First-principles data

Calculations on Sr7Cu8SnO16 (C2) with r2SCAN+U yield an E$_{f}$ of -1.86 eV atom⁻¹.